Compound & System & Functional & Remark & ΔE$_{TS}$ relative to the clean surface (gas-phase reference for both) [eV] \\
\hline
reaction CH$_3$OH* → CH$_3$* + OH* on Ir(211) precovered with 1.6 (Cp) per nm² & lateral cell area: 1.82 nm² & rev-vdW-DF2 & this method missed its lab check on clean surfaces' barriers; the clean surface's cell may differ in width & 0.13 \\